Simulation summary

Q: What does r2SCAN give for the (111) face of cubic magnesium germanide (7.4 Å thick film)?
A: The E_vac − E_VBM is 3.43 eV.